HCdOF (Pmn21, No. 31); HSE06 hybrid DFT; computed electronic band gap: 3.70 eV